First-principles data

Compound	Symmetry	System	Functional	Lowest ω$_{opt}$(Γ) (< 0 if imaginary) [cm-1]
cubic PdSn$_2$	Fm$\bar{3}$m	uniaxial [001] strain of +3%	GGA-PBEsol	117.2